| crystal | space group | theory | first-order pressure coefficient of the electronic gap [meV/GPa] | calculated band gap volume deformation potential [eV] | calculated change in the smallest direct energy gap per unit volumetric strain [eV] | bulk modulus [GPa] |
|---|---|---|---|---|---|---|
| cesium tin fluoride (Cs₂SnF₄) | Cmcm | r²SCAN | -382 | 4.35 | 4.03 | 11.4 |